Calculated properties

HSE06 on r2SCAN geometries predicts that a Zn atom (bonded to 4 O at 1.92 to 2.12 Å) in InGaZnO₄ with an amorphous structure (defect-free, quenched sample 4) (remark: such values missed their lab check; a learned potential made the glass) has a ⁶⁷Zn C_Q of 27.8 MHz.